## MgRh2Sn2 [P-3m1], (10-10) surface
r2SCAN results
specific surface energy: 1.18 J/m2

## MnFe3Ga [P2_1/m, no. 11], (100)-oriented surface
r2SCAN results
specific surface energy: 1.90 J/m2

## Nb2AuN [Cmcm], (130) surface
PBEsol results
specific surface energy: 2.12 J/m2

## CsAlSnO4 [P2_1, no. 4], (001)-oriented surface
r2SCAN results
specific surface energy: 0.50 J/m2

## Ni2Pd4Cu3In3 [P4/mmm, no. 123], (001)-oriented surface
r2SCAN results
specific surface energy: 1.18 J/m2

## beta-strontium orthosilicate, (001)-oriented surface
r2SCAN results
specific surface energy: 0.86 J/m2

## Sr4GeTe2 [I-42d], (001) surface
r²SCAN+rVV10 results
specific surface energy: 0.67 J/m2

## Ag2HgSnTe2S2 [C2], (20-1) surface
r²SCAN+rVV10 results
remark: perhaps lowered by a distortion
specific surface energy: 0.42 J/m2

## Ho2Pt [Pnma, no. 62], (010)-oriented surface
r2SCAN results
specific surface energy: 1.17 J/m2

## TaWCoNiB2 [Pmn2_1, no. 31], (120)-oriented surface, treated as non-magnetic
r2SCAN results
specific surface energy: 3.21 J/m2

## ScZr3C3Br2 [P2_1/m, no. 11], (001)-oriented surface
r2SCAN results
specific surface energy: 0.03 J/m2

## ScVO3 [Pnma], (111) surface
r2SCAN results
remark: may be polar
specific surface energy: 1.61 J/m2

## ThTeS [Pnma], (201) surface
r2SCAN results
specific surface energy: 0.62 J/m2

## NiAs-type beryllium telluride [P6_3/mmc, no. 194], (11-20)-oriented surface
r²SCAN+rVV10 results
specific surface energy: 0.24 J/m2

## Ti2MoTe2S4 [R-3m, no. 166], (0001)-oriented surface
r²SCAN+rVV10 results
specific surface energy: 0.18 J/m2

## CsK2B6O10Br [Cm], (110) surface
r2SCAN results
remark: may be polar
specific surface energy: 0.52 J/m2

## Mn2FeRh4Sb [I4_1/amd, no. 141], (101)-oriented surface
r2SCAN results
specific surface energy: 1.75 J/m2

## Rh2PtSn [R-3m, no. 166], (0001)-oriented surface
r2SCAN results
specific surface energy: 1.29 J/m2

## full-Heusler Fe2NbAl [Fm-3m, no. 225], (110)-oriented surface, treated as non-magnetic
r2SCAN results
specific surface energy: 3.02 J/m2

## beta-sulfur trioxide, (001)-oriented surface
r2SCAN results
specific surface energy: 0.03 J/m2

## CsYbGaSe3 [Cmcm], (112) surface
r2SCAN results
remark: perhaps lowered by a distortion
specific surface energy: 0.39 J/m2

## Ba2CaB2N4 [Cmmm, no. 65], (001)-oriented surface
r²SCAN+rVV10 results
specific surface energy: 0.84 J/m2

## Zn2Mn3O8 [P4_332, no. 212], (110)-oriented surface
r²SCAN+U results
specific surface energy: 0.94 J/m2

## Ba2AgScO4 [P4/mmm], (210) surface
r2SCAN results
specific surface energy: 0.94 J/m2

## GdRh3 [R-3m, no. 166], (02-21)-oriented surface
r2SCAN results
specific surface energy: 1.93 J/m2

## Ba4Zn5As4O3 [Pmna, no. 53], (301)-oriented surface
r2SCAN results
specific surface energy: 0.68 J/m2

## AgCuSc2O4 [R-3m], (10-17) surface
r²SCAN+rVV10 results
specific surface energy: 1.22 J/m2

## Hf3ZrN4 [Pm-3m, no. 221], (100)-oriented surface
r2SCAN results
specific surface energy: 1.65 J/m2

## HZO [I4_1/a, no. 88], (001)-oriented surface
r2SCAN results
specific surface energy: 1.43 J/m2

## SmTc2Si2 [I4/mmm, no. 139], (001)-oriented surface, different surface termination
r2SCAN results
specific surface energy: 1.67 J/m2

## Li11AuMo6O24 [P1, no. 1], (10-1)-oriented surface
r2SCAN results
specific surface energy: 0.38 J/m2

## HgCd3Nb4O14 [C2, no. 5], (21-1)-oriented surface
r2SCAN results
specific surface energy: 0.96 J/m2